DFT results

* PdGe4 [Ccce], spin-restricted: r²SCAN enthalpy of formation 0.1 eV per atom
* CsAlO2 (cesium aluminate) [Fd-3m]: r²SCAN0 enthalpy of formation -2.8 eV per atom
* Sn3GeS4 [R3]: r²SCANh enthalpy of formation -0.4 eV per atom
* Bi2MgCo2O8 [C2/m]: r²SCAN+U enthalpy of formation -1.3 eV per atom